Simulation summary

* alpha-quartz SiO2, under biaxial strain of -1% in the (0001) plane: PET-OMat-S+D3(BJ) (machine-learned potential) E(ε) − E(0) 0.722 meV/atom, average of the two in-plane principal stresses (tension taken as positive) -0.936 GPa
* cubic K2SiF6 [Fm-3m], -1.6% uniaxial deformation along [001]: BLYP E(ε) − E(0) 0.314 meV/atom, σ (uniaxial, tension positive) -0.403 GPa